Calculated properties

* NbTi2CN2(001) surface (space group Immm, #71), 4.6 Å film: PBE (remark: doubtful: it includes the strain energy of another functional's geometry) surface energy 2.5 J/m2
* MoO3-II (space group P21/m), sheet, 2 layers: r²SCAN+rVV10 mean distance to the nearest neighbour 1.755 Å, height between the outermost atoms 13.17 Å, mean spacing of the layers 6.931 Å
* Ru2VTa (space group P4/mmm, #123): PBEsol energy of formation -0.3 eV/atom
* Nb3TaAs4P4 (space group Cm, #8): LDA density of states within about 0.4 eV of the Fermi level 0.145 states/eV per atom
* PbGe(110) surface (space group F-43m, #216), 9.1 Å film: WC work function 4.4 eV
* ZnMg3S2O2 (space group Cmmm, #65): PBEsol energy of formation -1.5 eV/atom
* Zn3SSe2(10-10) surface (space group P63mc, #186), 10.3 Å film: RPBE+U electron affinity 3.7 eV
* SnSi2Ge3 (space group Pmn21, #31): PET-OMAD-S (machine-learned potential) bulk modulus 65 GPa
* VTa2C3(10-10) surface (space group P-3m1, #164), 5.4 Å film: PBE surface energy 3.2 J/m2
* Ga2PSb (space group R3m, #160): LDA volume 24 Å³/atom
* Zn2Cd3S3Se2(11-20) surface (space group R3m, #160), 8.1 Å film: r²SCAN+D3(BJ) electron affinity 4.0 eV
* CuCoSi4 (space group R-3m, #166): PET-OMat-S (machine-learned potential) shear modulus (Hill average) 38.01 GPa, Young's modulus (Hill average) 104.0 GPa, elastic constant C11 186.1 GPa, elastic constant C12 114.4 GPa, elastic constant C13 102.0 GPa, elastic constant C33 179.3 GPa
* Ir3V (space group I4/mmm, #139): LDA density of states within about 0.4 eV of the Fermi level 0.811 states/eV per atom
* NbAsP(100) surface (space group C2/m, #12), 4.0 Å film: PBEsol density of states within about 0.2 eV of the Fermi level 0.558 states/eV per atom
* SrMgScCd (space group P4mm), (110) surface, 7.8 Å film: PBE density of states within about 0.2 eV of the Fermi level 1.195 states/eV per atom
* Ge2SiN4 (space group I-42d, #122), V_Ge^0, 28-atom cell, from the pure elements: LDA (remark: doubtful: it includes the strain energy of another functional's geometry) defect formation energy 9.1 eV